Calculated properties

Calculations on ordered Hf0.5Ti0.5VO4 [Imm2, orthorhombic] with DFT-LDA yield a density of states N(E) averaged over approximately EF ± 0.4 eV of 0.369 states/eV per atom, a spin polarization around the Fermi energy of 68.14 % and a maximum site-projected spin moment of 0.746 μ_B.

Calculations on wurtzite mercury telluride with PET-MAD-S 1.6+D3(BJ) (machine-learned potential) yield a second-order elastic constant C44 of 10.35 GPa, a νH of 0.359, a longitudinal wave velocity of the polycrystalline aggregate of 2.759 km/s, a speed of sound (shear waves, polycrystal) of 1.294 km/s and a Debye temperature (elastic) of 132.7 K. Measurements on HgTe (F-43m) find a Poisson's ratio of 0.35 (290 K, Hill average from single-crystal stiffnesses) and a longitudinal speed of sound of 2.76 km/s (298 K). Measurements on HgTe (cubic, F-43m) find a Debye temperature of 143 K.

With r2SCAN meta-GGA, we obtain for Bi2RuFeO6 [C2/m, monoclinic] (at a pressure of 1.5 GPa) a V/N of 12.6 Å³ per atom.

With BLYP, we obtain for MnCoS [F-43m, cubic] a net spin moment of 1.33 μ_B/atom.

Calculations on ZrSiN2O [Cc, monoclinic] with DFT (PBE) yield an average electron effective mass of 2.23 m_0.

Calculations on Pd3La3TlGa2 [P-6, hexagonal] with r2SCAN meta-GGA yield a density of states N(E) averaged over approximately EF ± 0.2 eV of 0.646 states/eV per atom.

Calculations on TiWO5 [Pmn2_1, orthorhombic] with DFT (PBEsol) yield a maximum distance from O to its first-shell neighbors of 1.993 angstrom.

Calculations on ZrMo3N4 [Cmmm, orthorhombic] with PET-OMat-S (machine-learned potential) yield a B0 of 290 GPa.